Simulation summary

Calculations on BaZnO2 (P3121) (carriers: electrons) with full matrix elements in PBEsol, on HSE06's bands yield a full-matrix-element electron mobility of 65 cm2/V·s.